When a C substitutional neighboring a N substitutional in germanium-I (at the measured lattice, charge -2, spin 1/2, about C1 symmetry, nucleus: Ge with 3 Ge at 2.49 to 2.53 Å, with the most spin) is calculated with r2SCAN on HSE06 geometries (remark: probably depends on the cell's size; the isotropic part lacks core polarization), the isotropic ⁷³Ge hyperfine coupling a is -178 MHz and the axial ⁷³Ge hyperfine coupling b (A∥ = a + 2b) is -7.45 MHz.